DFT results

According to r2SCAN+rVV10, C17H12Cl2FeO in P-1 has an electric field gradient (EFG) V_zz at iron nuclei of 11.0 ×10²¹ V/m², an EFG asymmetry parameter η at the Fe site of 0.25, an electric field gradient (EFG) V_zz at oxygen nuclei of -17.8 ×10²¹ V/m², an EFG asymmetry parameter η at the O site of 0.17, an absolute value of the nuclear quadrupole coupling constant of oxygen of 11.0 MHz and a max. NQR freq. (O) of 3.28 MHz.
According to r2SCAN, La2Rh4ZnSi3 in P-4m2 has an electric field gradient (EFG) V_zz at lanthanum nuclei of -5.23 ×10²¹ V/m², an EFG asymmetry parameter η at the La site of 0.52, an absolute value of the nuclear quadrupole coupling constant of lanthanum of 26.0 MHz, a max. NQR freq. (La) of 5.43 MHz, an electric field gradient (EFG) V_zz at zinc nuclei of 2.19 ×10²¹ V/m² and an EFG asymmetry parameter η at the Zn site of 0.00.
According to r2SCAN, Mg3Rh2IrSn3 in P-62m has a volume of 17.6 A^3/atom.
According to r2SCAN + SOC, VOCl3 in Pnma has a valence-band spin splitting of 0.00 meV, a valence-band spin-splitting coefficient α of 0.00 eV Å, a spin-orbit-induced spin splitting in the conduction band of 0.00 meV and a conduction-band spin-splitting coefficient α of 0.00 eV Å.